| compound | space group | functional | mass density [g cm⁻³] | energy relative to the most stable decomposition products [meV per atom] |
|---|---|---|---|---|
| RuNd₂LiO₆ | P2₁/c, No. 14 | r2SCAN+rVV10 | 6.91 | -52 |